Simulation summary

When AlCs3Ge2O7 (C2/c, monoclinic) is calculated with r2SCAN shifted to the HSE06 gap, the long-wavelength index of refraction is 1.65, the ε_inf is 2.71, the n at 589 nm is 1.67, the long-wavelength birefringence is 0.020, the Δn(589 nm) is 0.021 and the V-number is 52.